First-principles data

WC gives NbTiSi2 [Cmmm] a formation energy from the elements of -0.48 eV/atom. DFT-PBE gives tetragonal Al2MnTe4 [I-42m, #121] (under +3.6% shear between [001] and [100]) an average nearest-neighbor distance ⟨d_NN⟩ of 2.666 Å, a smallest first-neighbour distance of manganese of 2.707 Å and a d_max from Mn to its first coordination shell of 2.722 Å. DFT (LDA) gives tetragonal AlBN2 [P-4m2, #115] a c33 of 535.8 GPa and a c44 of 231.5 GPa. rVV10 predicts that V3MoSe8 [P-6m2] has a mass density of 5.764 g/cm3, an average nearest-neighbor distance ⟨d_NN⟩ of 2.536 Å, an a-axis lattice constant of 3.371 Å, a lattice constant c of 25.77 Å and an avg. NN distance at the V site (6 neighbors) of 2.525 Å.